Simulation summary

RPBE//rev-vdW-DF2 run on reaction Ru(acac)3* → Ru(CH3C(O)CHC(CH2)O)(acac)2* + H* on Ru(0001) precovered with 5.0 H per nm², 1.59 nm² cell, acac: acetylacetonate (remark: the search may have missed a lower arrangement of the layer; any barrier to entering the layer is left out) finished: transition-state energy relative to the gas-phase reactant = 1.61 eV
r2SCAN+rVV10 on rescaled rev-vdW-DF2 geometries run on Hf_Si in Mo3Si(110) (Si-terminated, top-plane site) (remark: the same calculation in rev-vdW-DF2 missed its lab check on pure metals) finished: E_f(Hf_Si) with respect to solid Hf and Si = 1.71 eV, segregation energy relative to the equivalent site 3.2 Å below the surface (negative if this site is favored) = -0.23 eV
RPBE//r2SCAN+rVV10 run on aminated monoclinic HfO2(001), with 3.8 bridging NH2 and 3.8 bridging OH per nm², etch step *Hf + *NH2 + HF(g) → *Hf-F + NH3(g) (HF turning NH2 into NH3), 1.06 nm² cell (remark: not checked against measurements; a better way to the gas may need less; the surface is metastable, as it has a lower form) finished: ΔE_des of the gaseous product = 0.34 eV
r2SCAN meta-GGA run on a-InZnO (In:Zn = 1:3), O atom (bonded to 5 Zn; to 4 Zn without the defect; 2.84 Å from the defect) at interstitial H (charge -1; as H on metal; nearest metals Zn at 1.7 Å, Zn at 1.7 Å, Zn at 2.6 Å, Zn at 2.6 Å and Zn at 2.7 Å) (remark: not checked against measurements; a learned potential made the glass; usually not the lowest form at this charge; without the cell's charged background, about 0.2 eV higher per unit of positive charge; with the core hole its sign may differ) finished: initial-state chemical shift of the O 1s binding energy from its mean in the defect-free film = -0.10 eV, initial-state oxygen 1s core-electron binding energy minus that of the same atom without the defect = -0.12 eV
ωB97M-V//ωB97X-D3(BJ) run on gas-phase reaction HfI4 + Si(OOH)(OSiH3)3 → Hf(OOSi(OSiH3)3)I3 + HI, second reactant: a molecular model of a hydroperoxide; surface modeled: silica (remark: not checked against measurements; another of the model's groups binds in the highest saddle, which may lie too low) finished: activation enthalpy at 298 K relative to the separated reactants on the singlet surface = -28.4 kJ/mol
PBE0-D3(BJ) run on gas-phase reaction ZnCl(OSiH3) → Zn(OSiH3) + Cl finished: length of the Zn-Cl bond to the dissociating ligand before dissociation = 2.059 Å, Σ(Wiberg-Mayer bond orders) to the leaving ligand = 0.54, relaxed bond stiffness (inverse compliance) of the bond being cleaved = 277 N/m, net charge on the dissociating ligand in the undissociated reactant from Bader analysis = -0.55 e, electronic dissociation energy with fragments kept at their geometries in the reactant = 438 kJ/mol
CCSD(T)//ωB97X-D3(BJ) run on GeH3(SH)(g) dissociating to GeH3(g) and SH(g) (remark: not checked against measurements) finished: BDE(0 K) = 3.29 eV
rev-vdW-DF2//r2SCAN+rVV10 run on SiHCl3 on the hydroxylated (-111) facet of monoclinic-phase ZrO2 bearing 4.5 bridging OH nm⁻², coverage 0.75 per nm², intact (remark: not checked against measurements; at best metastable, as a reacted form is lower in r2SCAN+rVV10; a bond of the surface opens) finished: adsorption energy (negative if bound) = -1.79 eV